GaAl3PAs3 in Pmm2, No. 25; GFN1-xTB (tight binding); volume per atom: 22 Å^3/atom
zinc-blende SiGe, (110)-plane biaxial strain: +2.4%; GGA-PBEsol; volume per atom: 22 Å^3/atom